At the r2SCAN meta-GGA level, CsO3Ru in P63/mmc, no. 194 shows a largest atomic moment of 1.64 μB and a magnetisation of 0.37 T.
At the r2SCAN+U level, F3Ni in C2/m, no. 12 shows a largest atomic moment of 1.63 μB, a magnetisation of 0.19 T and a lead of parallel spins over the best other order of 7 meV per magnetic atom.